With r2SCAN, we obtain for (111) cleavage through a layer of substitutional Pt on Al sites in Al (aluminum) in Fm-3m, #225 (Pt coverage 3.63 atoms nm⁻² or 1 per 4 primitive 1×1 cells, no net cell charge, cleavage through a 2.30 Å interlayer gap) an unrelaxed cleavage energy at full separation of 1.994 J m⁻².

Calculations on cleavage through a sheet of P on Si sites in the (111) plane of Si in Fd-3m (1.95 P per nm² or 1 per 4 primitive cells of the plane, neutral cell, cut between atomic planes 2.36 Å apart) with r2SCAN yield an unrelaxed cleavage energy at full separation of 2.708 J m⁻².

With PBEsol, we obtain for decohesion between adjacent (110) planes in Fe (iron) in Im-3m, #229 (interlayer spacing 1.97 Å at the cleavage plane) a rigid-body separation energy E_sep at a crack opening of 1.4 Å of 4.281 J m⁻², a rigid-body separation energy E_sep at a crack opening of 1.9 Å of 5.069 J m⁻², a rigid-body separation energy E_sep at a crack opening of 2.6 Å of 5.592 J m⁻², a rigid-body separation energy E_sep at a crack opening of 3.6 Å of 5.829 J m⁻² and an unrelaxed cleavage energy at full separation of 5.886 J m⁻².

Calculations on (111) cleavage through a layer of substitutional Ga on Cu sites in Cu (copper) in Fm-3m, #225 (Ga coverage 4.52 atoms nm⁻² or 1 per 4 primitive 1×1 cells, no net cell charge, cleavage through a 2.06 Å interlayer gap) with r2SCAN yield a rigid-body separation energy E_sep at a crack opening of 0.25 Å of 0.274 J m⁻², a rigid-body separation energy E_sep at a crack opening of 0.45 Å of 0.657 J m⁻², a rigid-body separation energy E_sep at a crack opening of 0.65 Å of 1.050 J m⁻², a rigid-body separation energy E_sep at a crack opening of 0.9 Å of 1.482 J m⁻², a rigid-body separation energy E_sep at a crack opening of 1.4 Å of 2.093 J m⁻² and a rigid-body separation energy E_sep at a crack opening of 2.2 Å of 2.559 J m⁻².

Calculations on cleavage through a sheet of Mg on Co sites in the (0001) plane of Co in P63/mmc (4.78 Mg per nm² or 1 per 4 primitive cells of the plane, neutral cell, cut between atomic planes 1.98 Å apart) with PBEsol yield a rigid-body separation energy E_sep at a crack opening of 2.2 Å of 4.277 J m⁻² and an unrelaxed cleavage energy at full separation of 4.637 J m⁻².

With r2SCAN, we obtain for cleavage through a sheet of interstitial H in the (01-12) plane of Al2O3 in R-3c (corundum-type structure, 8.2 H per nm² or 2 per primitive cell of the plane, neutral cell, cut between atomic planes 1.35 Å apart, with O outermost on both sides) a rigid-body separation energy E_sep at a crack opening of 0.25 Å of 0.478 J m⁻², a rigid-body separation energy E_sep at a crack opening of 0.39 Å of 0.934 J m⁻², a rigid-body separation energy E_sep at a crack opening of 0.45 Å of 1.135 J m⁻², a rigid-body separation energy E_sep at a crack opening of 0.65 Å of 1.764 J m⁻², a rigid-body separation energy E_sep at a crack opening of 0.9 Å of 2.398 J m⁻² and a rigid-body separation energy E_sep at a crack opening of 1.4 Å of 3.169 J m⁻².